Task: estimate the DFT-r2SCAN result for Sr<sub>2</sub>ZrVS<sub>6</sub> in P-3m1.
Answer: maximum spin magnetic moment on a single atom 0.993 Bohr magnetons

Task: estimate the DFT-PBE result for VB2C2 in Pbam.
Answer: maximum spin magnetic moment on a single atom 0.000 Bohr magnetons